DD-r2SCAN + one-dimensional multiphonon theory with HSE06 coupling run on monoclinic Ga2O3, nitrogen-for-oxygen substitution next to a hydrogen interstitial, on O bonded to 3 Ga at 1.87 Å on average, magnetization 1 μB per cell at charge +1 and 0 μB per cell at charge 0, not the lowest-energy form at charge +1 (remark: one charge is never the lowest (negative U); the host also self-traps holes; from an extrapolated curve; other routes probably dominate; such values missed their lab check badly, and real capture can be far faster) finished: direct multiphonon capture cross-section at 300 K (hole capture at charge 0) = 6.3e-16 cm²
LAK on r2SCAN geometries run on amorphous In-Ga-O with In:Ga = 1:5, Ga atom (bonded to 5 O at 1.86 to 2.03 Å), melt-quench model no. 8, without defects (remark: such values missed their lab check; a learned potential made the glass; the sign means little, as η is near 1) finished: quadrupole coupling C_Q of ⁷¹Ga = 11.6 MHz
collision-limit rate theory on ωB97M-V//ωB97X-D3(BJ) run on gas-phase formation of In(OH)2F and HF from In(OH)F2 and H2O by protonolysis (remark: this method missed its lab check on rates; no saddle was found, and the real rate may be far lower) finished: log10 of an upper bound on the rate constant in cm³ molecule⁻¹ s⁻¹ (100 °C, high-pressure limit) = -13.2, log10 of an upper bound on the rate constant in cm³ molecule⁻¹ s⁻¹ (200 °C, high-pressure limit) = -12.4, log10 of an upper bound on the rate constant in cm³ molecule⁻¹ s⁻¹ (300 °C, high-pressure limit) = -11.9, log10 of an upper bound on the rate constant in cm³ molecule⁻¹ s⁻¹ (400 °C, high-pressure limit) = -11.6
r2SCAN on HSE06 geometries run on cubic diamond (C), substitutional aluminum dopant next to a substitutional boron dopant, charge +1, spin 1/2, about Cs symmetry, nucleus: C with 3 C at 1.50 Å and 1 Al at 1.84 Å, with the most spin (remark: probably depends on the cell's size) finished: net spin on the atom (in its Voronoi cell) = 0.174 electrons
hybrid DFT (HSE06) run on zinc-blende InP in F-43m, Ga on P's site, charge -1, spin 1/2, about C1 symmetry, nucleus: In with 1 Ga at 2.55 Å and 3 P at 2.57 to 2.62 Å, 2.55 Å from the atom with the most spin (remark: the isotropic part lacks core polarization) finished: isotropic ¹¹⁵In hyperfine coupling a = 215 MHz, axial ¹¹⁵In hyperfine coupling b (A∥ = a + 2b) = 24.1 MHz
harmonic transition-state theory on optB88-vdW//rev-vdW-DF2 run on reaction AlH(CH3)2I* → AlH(CH3)I* + CH3* on Al/Cu-terminated η2-CuAl(001) (axes b < c < a) (remark: the same calculation in rev-vdW-DF2 missed its lab check on barriers; the saddle is mainly another motion than the bond's breaking) finished: log10 of the forward rate constant in s⁻¹ (200 °C) = 3.1, log10 of the forward rate constant in s⁻¹ (300 °C) = 4.6, log10 of the forward rate constant in s⁻¹ (400 °C) = 5.6, log10 of the backward rate constant in s⁻¹ (300 °C, per site at unit coverages) = 1.2
r2SCAN ΔSCF run on amorphous In-Ga-Zn oxide (In:Ga:Zn = 2:1:2), In atom (neighbours O at 2.17, 2.18, 2.18, 2.22, 2.22 and 2.43 Å; nearest metal In at 3.09 Å; 3.34 Å from the defect) at interstitial H (charge +1; as a hydroxyl; nearest metals Ga at 2.4 Å, Zn at 2.4 Å, Ga at 2.9 Å, Zn at 3.0 Å and In at 3.3 Å) (remark: not checked against measurements; a learned potential made the glass; without the cell's charged background, about 0.2 eV higher per unit of positive charge) finished: core-level In 3d binding-energy shift (relative to its element's mean in the defect-free film) = 0.46 eV
G0W0@ωB97X-D3(BJ)//ωB97X-D3(BJ) run on gaseous Mn(OAc)2, name: bis(acetato)manganese (remark: not checked against measurements) finished: binding energy of occupied level 19 (counted from the highest, with levels of like energy grouped) = 30.2 eV, binding energy of occupied level 20 (counted from the highest, with levels of like energy grouped) = 33.3 eV
DFT (r2SCAN) run on an Al vacancy near the interface of Si3N4 on the polar faces of Al0.25Ga0.75N, 1.4 Å into the Al0.25Ga0.75N from interface 2, the N face, (000-1), of Al0.25Ga0.75N against Si3N4, at a site bonded to 4 N (remark: one site in one model; a metastable level in HSE06; includes a wider rearrangement of the stack; the same calculation in HSE06 missed its lab check) finished: transition level above valence band of Al0.25Ga0.75N (+3/+2) = 0.78 eV, transition level above valence band of Al0.25Ga0.75N (+2/+1) = 0.59 eV
rev-vdW-DF2//r2SCAN+rVV10 run on bare GaAs(110) following hydrogen adsorption, 3.0 × 10¹⁴ cm⁻² H added, removal of one surface atom as AsH3(g), surface area of 1.35 nm² per cell (remark: not checked against measurements; an upper bound) finished: removal energy (at the easiest site found, with any ligands taken from the surface) = 1.97 eV
ωB97X-D3(BJ) run on pre-reactive complex in the gas-phase reaction of MoCl5 with SiH3OH to give Mo(OSiH3)Cl4 and HCl, doublet; second reactant: a molecular model of a lone silanol, in its smallest model; surface modeled: silica finished: H-Cl distance (bond that the reaction forms) = 2.50 Å, H-Cl Mayer bond order (bond that the reaction forms) = 0.02
hybrid DFT (HSE06) run on α-Al2O3 in R-3c, Nb on Al's site, charge +1, spin 1/2, about C1 symmetry, nucleus: O with 3 Al at 1.86 to 1.99 Å and 1 Nb at 2.01 Å, 2.01 Å from the atom with the most spin finished: principal ¹⁷O hyperfine value (smallest in size) = 6.28 MHz, principal ¹⁷O hyperfine value (middle in size) = 6.83 MHz, principal ¹⁷O hyperfine value (largest in size) = -15.2 MHz, core-polarization part of the isotropic ¹⁷O hyperfine coupling = 4.06 MHz
HSE06-D3//r2SCAN+rVV10 run on Hf(NEtMe)4 adsorbed on fluorinated bixbyite In2O3(111), with 3.4 bridging F per nm², coverage 0.56 × 10¹⁴ cm⁻², molecular state (remark: not checked against measurements; a bond of the surface opens) finished: adsorption energy (negative if bound) = -2.94 eV
r2SCAN ΔSCF run on TiN(001)/a-HfO2/TiN(001) stack, Hf atom (bonded to 5 O at 2.02 to 2.21 Å, 1 H at 2.14 Å and 1 N at 2.42 Å; bonded to the added H; 2.5 Å into the amorphous HfO2 from the electrode's outer plane) at interstitial H (1.6 Å into the amorphous HfO2 from the electrode's outer plane) in a stack (remark: atoms' shifts narrowly missed their lab check; one small model of the interface; the stack has a lower, rebuilt form; includes a wider rearrangement of the stack; atoms move off their sites; a final state screened by an electron from the metal, up to 1 eV under the poorly screened one; the oxide's binding energies are probably too high) finished: difference of the Hf 4f binding energy from that of gaseous HfF4 (the solid's counted from the Fermi level, and the gas's from the vacuum level) = -8.16 eV
HSE06-D3//r2SCAN+rVV10 run on XeF2 adsorbate on F-modified α-cristobalite SiO2(101) (F: 4.9 nm⁻²), coverage 0.61 × 10¹⁴ cm⁻², molecular state (remark: not checked against measurements) finished: adsorption energy (negative if bound) = -0.34 eV
a mean-field microkinetic model on rev-vdW-DF2 (worse than guessing on published processes) run on thermal ALD of Ni2Al3 on Al-terminated Ni2Al3(10-11) from Ni(CH2CHCH2)Cp, then AlCl3, then H2, doses: 10 Pa for 2 s then 100 Pa for 10 s then 100 Pa for 10 s, with 5 s purges (remark: this model missed its lab check; growth from the precursor alone may be false; the model has no sink for the precursor's carbon, so any that stays limits growth; self-limited growth, off the film's composition, with solid C favoured) finished: net Al growth per cycle (400 °C) = 0.054 atoms/nm², net Ni growth per cycle (400 °C) = 0.37 atoms/nm²
DFT (PBEsol) run on Ru in P63/mmc, adsorbed atomic B on the (0001) surface, unreconstructed, with the B step (close-packed, with a triangular microfacet), on the vicinal (01-19) surface with terraces 10.5 Å wide on average, between A and B steps in turn, one B per 8.1 Å of step, with B at the step, in an fcc hollow, bonded to 2 Ru of the step's edge and 1 Ru of the terrace finished: height above the unrelaxed step edge = 1.18 Å, offset from the unrelaxed step edge towards the lower terrace = -0.69 Å, shortest B-Ru distance = 2.00 Å
RPBE//rev-vdW-DF2 run on H adatom on the mixed Ru/Si-terminated (110) surface of CsCl-type RuSi with 7.2 Cl per nm² preadsorbed, in-plane cell area 0.97 nm² (remark: the same calculation in rev-vdW-DF2 missed its lab check on clean surfaces) finished: formation energy (against H2(g)) = 0.14 eV, change in adsorption energy from the clean surface (positive if weaker) = 0.24 eV
PBE0-D3(BJ)/SMD//B3LYP-D4 run on the aqueous oxidation of the Si-Si bond of SiF3-SiH2SiH3 (a cluster model of silicon) by peracetic acid, 3 further explicit waters, etchant at 1 mol/L, multistep oxidation (remark: this method missed its lab check) finished: Gibbs energy of the reactant complex relative to the separated reactants (25 °C) = 28.3 kJ/mol, Gibbs energy of the first transition state relative to the separated reactants (Si-O forms and H transfer, 25 °C) = 32.0 kJ/mol, Gibbs energy of the intermediate relative to the separated reactants (adduct, 25 °C) = 21.9 kJ/mol, Gibbs energy of the second transition state relative to the separated reactants (2 Si-O bonds form, Si-Si breaks and O-O breaks, 25 °C) = 34.7 kJ/mol, Gibbs energy of the product complex relative to the separated reactants (25 °C) = -496.6 kJ/mol
hybrid DFT (HSE06) run on an O vacancy with added N near the interface of amorphous SiO2 on amorphous InGaZnO4, 6.3 Å into the amorphous InGaZnO4 from interface 2 (remark: one site in one model; an unsure charge correction; a lower structure may be missing; includes a wider rearrangement of the stack; its depth differs with its charge; not checked against measurements) finished: passivation reaction energy (negative if exothermic) exchanging atoms with N2 molecules (Fermi level at mid-gap of amorphous InGaZnO4) = 0.77 eV, passivation reaction energy (negative if exothermic) from NH3, releasing 3/2 H2 (Fermi level at mid-gap of amorphous InGaZnO4) = 1.88 eV
rev-vdW-DF2 run on Ir(111)-(2×2)-O (fcc hollow, 1/4 ML), band of the bend of OH bonded to two Ir (the higher in wavenumber of 2 such; one mode per cell) at the reacting site after the step Ru(EtCp)2 → C14H17Ru* + H* (Ru(EtCp)2 dissociates at a C-H bond of an ethyl's CH3), in-plane cell area of 1.0 nm² (remark: not checked against measurements; the product may have lower forms) finished: infrared intensity (per cell, field normal to the surface) = 0.9 km/mol
DLPNO-CCSD(T)/CBS//B3LYP-D4 plus ωB97M-V/SMD solvation run on aqueous reaction with reactants H2O2 and Si(OH)3(SiH2SiH3) and products H2O and Si(OH)3(OSiH2SiH3), pure water as a continuum only, non-dissociated solutes at 1 mol/L (remark: checked against only a few measurements) finished: Gibbs energy of reaction at 25 °C = -544.0 kJ/mol
rev-vdW-DF2 run on decomposition of surface-bound CH3N(CH3)CH2CH(O)N(CH3)CH3 to surface-bound CH3N(CH3)CH(O)CHN(CH3)CH3 and hydrogen adatom on Co(0001) (remark: not checked against measurements) finished: reaction energy (each species adsorbed separately) = 0.18 eV
r2SCAN+rVV10 run on clean Si0.5Ge0.5(001)-2×1, gain peak (mostly the symmetric Si-H stretch of SiH2 bonded to two Si) in the infrared difference spectrum (after less before, reacting groups only, field normal to the surface, 20 cm-1 line width) of the step Si2H6(g) → Si2H5* + H* (at the two atoms of one dimer (bare Si and bare Si)), 2.5 nm² cell (remark: not checked against measurements; the product may have lower forms) finished: infrared intensity gained (per cell, as that of one line of the same height) = 19 km/mol
DFT (PBEsol) run on AlN in P63mc, ordered alloy with Bi on 1 of 8 N sites, wurtzite structure, neutral Al8N7Bi cell of symmetry P3m1, in tension along [0001], other stresses relaxed finished: true tensile stress (at 10% tensile strain) = 19.9 GPa
binary-encounter-Bethe (BEB) theory on G0W0 levels//ωB97X-D3(BJ) run on gaseous BF, name: boron monofluoride (remark: not checked against measurements) finished: total electron-impact ionization cross section at 100 eV = 2.89 Å², total electron-impact ionization cross section at 200 eV = 2.45 Å², total electron-impact ionization cross section at 500 eV = 1.54 Å², total electron-impact ionization cross section at 1000 eV = 0.961 Å²
hybrid DFT (HSE06) run on Al7BN8 in Cm, no. 8, cerium-for-boron substitution, chemically ordered alloy, elemental reservoirs (Δμ_i = 0 for all species) (remark: a hybrid suits this metal reservoir poorly; not checked against measurements) finished: formation energy with Fermi level in mid gap = -1.59 eV, most stable charge with Fermi level in mid gap = 0.00 e, formation energy with Fermi level at valence band top (charge +1) = -3.74 eV, formation energy with Fermi level at valence band top (charge 0) = -1.59 eV
LAK on r2SCAN geometries run on amorphous In-Ga-Zn oxide (In:Ga:Zn = 1:2:1), O atom (bonded to 3 In at 2.08 to 2.15 Å), defect-free, quenched sample 6 (remark: such values missed their lab check; a learned potential made the glass) finished: quadrupole coupling C_Q of ¹⁷O = 4.15 MHz
DFT (r2SCAN) run on amorphous Ga-Zn-O with Ga:Zn = 5:1, Ga atom (bonded to 5 O; 2.90 Å from the defect) at an O vacancy holding two H (charge +2; as one H on metal and a hydroxyl; the missing O was bonded to 3 Ga; nearest metals Ga at 1.8 Å, Ga at 2.0 Å, Ga at 2.2 Å, Ga at 3.1 Å and Zn at 3.6 Å) (remark: such values missed their lab check; a learned potential made the glass) finished: quadrupole coupling C_Q of ⁷¹Ga = 20.6 MHz, field-gradient asymmetry η = 0.06
DFT (PBEsol) run on perovskite-structured BaZrO3 with 1 vacancy on the Ba sublattice and 1 on the O sublattice per 8 f.u., lowest-energy arrangement found, fully relaxed cell, space group Amm2, pseudocubic a ≤ b ≤ c, monodomain at 0 K, strain held fixed (remark: the same calculation in r2SCAN+rVV10 missed its lab check) finished: lowest principal static permittivity = 37.8, middle principal static permittivity = 40.2, highest principal static permittivity = 42.8
r2SCAN ΔSCF on r2SCAN+rVV10 geometries run on bare (001) surface of C54-TiSi2, Cl atom (bonded to Ti of the surface) of reacted SiMe2Cl2 (split into C2H6ClSi (on Si and Ti) and Cl (on Ti)), adsorbed at an areal density of 0.64/nm² (remark: its lab check passed, but had no case like this; the thin slab distorts; the surface is metastable, as it has a lower form; other products may be lower) finished: core-level Cl 2p3/2 binding energy (from the Fermi level, calibrated to one measured line) = 198.15 eV
LAK on r2SCAN geometries run on amorphous In-Ga-O with In:Ga = 2:1, O atom (bonded to 4 In at 2.13 to 2.32 Å) (the higher in coupling of 2 such), melt-quench model no. 3, without defects (remark: such values missed their lab check; a learned potential made the glass) finished: quadrupole coupling C_Q of ¹⁷O = 3.00 MHz